Calculations on Y2Pd3Zn5 (C2/c) with r²SCAN yield a mean net atomic charge of Y from Bader analysis of 1.72 e, a mean net atomic charge of Pd from Bader analysis of -1.02 e and a mean net atomic charge of Zn from Bader analysis of -0.07 e.

Calculations on YMg11Cu (C2/m) with r²SCAN yield a mean net atomic charge of Y from Bader analysis of 1.35 e, a mean net atomic charge of Mg from Bader analysis of 0.76 e and a mean net atomic charge of Cu from Bader analysis of -5.41 e.

Calculations on TiAs (P63/mmc, no. 194) with r²SCAN yield a mean net atomic charge of Ti from Bader analysis of 1.45 e and a mean net atomic charge of As from Bader analysis of -1.45 e.

Calculations on Ba (Im-3m) with r²SCAN yield a mean net atomic charge of Ba from Bader analysis of 0.00 e.

Calculations on C6H11N2O4P (C2221, no. 20) with r2SCAN+rVV10 yield a mean net atomic charge of C from Bader analysis of 0.68 e, a mean net atomic charge of H from Bader analysis of 0.07 e, a mean net atomic charge of P from Bader analysis of 3.51 e, a mean net atomic charge of O from Bader analysis of -1.29 e and a mean net atomic charge of N from Bader analysis of -1.62 e.

Calculations on MnFe3 (I4/mmm, no. 139) with r²SCAN yield a mean net atomic charge of Mn from Bader analysis of 0.34 e and a mean net atomic charge of Fe from Bader analysis of -0.11 e.

With r²SCAN, we obtain for K2B12F12·4H2O (P-1, no. 2) a mean net atomic charge of K from Bader analysis of 0.92 e, a mean net atomic charge of H from Bader analysis of 0.61 e, a mean net atomic charge of B from Bader analysis of 0.69 e, a mean net atomic charge of O from Bader analysis of -1.21 e and a mean net atomic charge of F from Bader analysis of -0.85 e.

Calculations on Ag5S2F2 (C2/m) with r²SCAN yield a mean net atomic charge of Ag from Bader analysis of 0.55 e, a mean net atomic charge of S from Bader analysis of -0.61 e and a mean net atomic charge of F from Bader analysis of -0.76 e.

With r²SCAN, we obtain for HfCo3B (Pm-3m, no. 221) a mean net atomic charge of Hf from Bader analysis of 1.71 e, a mean net atomic charge of Co from Bader analysis of -0.39 e and a mean net atomic charge of B from Bader analysis of -0.53 e.

With r²SCAN, we obtain for Co2Rh3Pt3 (Pmmm) a mean net atomic charge of Co from Bader analysis of 0.65 e, a mean net atomic charge of Rh from Bader analysis of -0.02 e and a mean net atomic charge of Pt from Bader analysis of -0.42 e.

With r2SCAN+U, we obtain for Na2FeU2(C2O4)6·4H2O (P-1, no. 2) a mean net atomic charge of Na from Bader analysis of 0.91 e, a mean net atomic charge of Fe from Bader analysis of 1.58 e, a mean net atomic charge of U from Bader analysis of 2.81 e, a mean net atomic charge of H from Bader analysis of 0.64 e, a mean net atomic charge of C from Bader analysis of 1.75 e and a mean net atomic charge of O from Bader analysis of -1.26 e.

Calculations on C12H8CdCl2N2 (C2/c, no. 15) with r2SCAN+rVV10 yield a mean net atomic charge of N from Bader analysis of -1.33 e, a mean net atomic charge of H from Bader analysis of 0.10 e, a mean net atomic charge of Cd from Bader analysis of 1.24 e, a mean net atomic charge of C from Bader analysis of 0.17 e and a mean net atomic charge of Cl from Bader analysis of -0.69 e.

With r²SCAN, we obtain for Ti5CuSn3 (P63/mcm, no. 193) a mean net atomic charge of Ti from Bader analysis of 1.11 e, a mean net atomic charge of Cu from Bader analysis of -1.00 e and a mean net atomic charge of Sn from Bader analysis of -1.52 e.

Calculations on TiPd6Al (P4/mmm) with r²SCAN yield a mean net atomic charge of Ti from Bader analysis of 1.60 e, a mean net atomic charge of Pd from Bader analysis of -0.54 e and a mean net atomic charge of Al from Bader analysis of 1.66 e.

Calculations on CoTiS2 (Pnma, no. 62) with r²SCAN yield a mean net atomic charge of Co from Bader analysis of 0.28 e, a mean net atomic charge of Ti from Bader analysis of 1.63 e and a mean net atomic charge of S from Bader analysis of -0.95 e.

With r²SCAN, we obtain for YPdAl (Pnma) a mean net atomic charge of Y from Bader analysis of 1.64 e, a mean net atomic charge of Pd from Bader analysis of -2.55 e and a mean net atomic charge of Al from Bader analysis of 0.90 e.

Calculations on NiSi2 (Cmce, no. 64) with r²SCAN yield a mean net atomic charge of Ni from Bader analysis of -0.79 e and a mean net atomic charge of Si from Bader analysis of 0.40 e.

With r²SCAN, we obtain for Na2CrSe3 (C2/m) a mean net atomic charge of Na from Bader analysis of 0.84 e, a mean net atomic charge of Cr from Bader analysis of 1.28 e and a mean net atomic charge of Se from Bader analysis of -0.99 e.

Calculations on Fr2LuAgF6 (Fm-3m, no. 225) with r²SCAN yield a mean net atomic charge of Fr from Bader analysis of 0.93 e, a mean net atomic charge of Ag from Bader analysis of 0.79 e, a mean net atomic charge of Lu from Bader analysis of 2.32 e and a mean net atomic charge of F from Bader analysis of -0.83 e.

With r²SCAN, we obtain for CaZn3Sn4O12 (Im-3, no. 204) a mean net atomic charge of Ca from Bader analysis of 1.63 e, a mean net atomic charge of Zn from Bader analysis of 1.35 e, a mean net atomic charge of Sn from Bader analysis of 2.60 e and a mean net atomic charge of O from Bader analysis of -1.34 e.

Calculations on Ba2Mg4Sn3Sb (P-4m2, no. 115) with r²SCAN yield a mean net atomic charge of Ba from Bader analysis of 1.26 e, a mean net atomic charge of Mg from Bader analysis of 1.45 e, a mean net atomic charge of Sn from Bader analysis of -2.26 e and a mean net atomic charge of Sb from Bader analysis of -1.55 e.

Calculations on Fe2Rh (I4/mmm, no. 139) with r²SCAN yield a mean net atomic charge of Fe from Bader analysis of 0.34 e and a mean net atomic charge of Rh from Bader analysis of -0.68 e.

With r²SCAN, we obtain for SrMg2In2 (I4/mmm, no. 139) a mean net atomic charge of Sr from Bader analysis of 1.38 e, a mean net atomic charge of Mg from Bader analysis of 1.32 e and a mean net atomic charge of In from Bader analysis of -2.01 e.

Calculations on Sr4PdO6 (R-3c) with r²SCAN yield a mean net atomic charge of Sr from Bader analysis of 1.57 e, a mean net atomic charge of Pd from Bader analysis of 1.31 e and a mean net atomic charge of O from Bader analysis of -1.27 e.

With r²SCAN, we obtain for Ba4IrSn (C2/c, no. 15) a mean net atomic charge of Ba from Bader analysis of 0.95 e, a mean net atomic charge of Ir from Bader analysis of -1.73 e and a mean net atomic charge of Sn from Bader analysis of -2.07 e.

With r²SCAN, we obtain for Ir2Ga (C2/m) a mean net atomic charge of Ir from Bader analysis of -0.40 e and a mean net atomic charge of Ga from Bader analysis of 0.80 e.

With r²SCAN, we obtain for La2Ni (C2/m) a mean net atomic charge of La from Bader analysis of 0.72 e and a mean net atomic charge of Ni from Bader analysis of -1.45 e.

Calculations on RbMnSbCl6 (P312) with r2SCAN+U+rVV10 yield a mean net atomic charge of Rb from Bader analysis of 0.89 e, a mean net atomic charge of Mn from Bader analysis of 1.46 e, a mean net atomic charge of Sb from Bader analysis of 1.71 e and a mean net atomic charge of Cl from Bader analysis of -0.68 e.

With r2SCAN+rVV10, we obtain for Cs2Ag2PbBr6 (C2/m, no. 12) a mean net atomic charge of Cs from Bader analysis of 0.86 e, a mean net atomic charge of Ag from Bader analysis of 0.46 e, a mean net atomic charge of Pb from Bader analysis of 1.19 e and a mean net atomic charge of Br from Bader analysis of -0.64 e.

Calculations on NaLaPo2 (R-3m, no. 166) with r2SCAN+rVV10 yield a mean net atomic charge of Na from Bader analysis of 0.85 e, a mean net atomic charge of La from Bader analysis of 1.68 e and a mean net atomic charge of Po from Bader analysis of -1.27 e.

Calculations on SrMnO2Br (Cmcm, no. 63) with r2SCAN+U yield a mean net atomic charge of Sr from Bader analysis of 1.64 e, a mean net atomic charge of Mn from Bader analysis of 1.72 e, a mean net atomic charge of O from Bader analysis of -1.27 e and a mean net atomic charge of Br from Bader analysis of -0.81 e.

Calculations on Mg4In5Al (P4/mmm) with r²SCAN yield a mean net atomic charge of Mg from Bader analysis of 1.42 e, a mean net atomic charge of In from Bader analysis of -1.18 e and a mean net atomic charge of Al from Bader analysis of 0.22 e.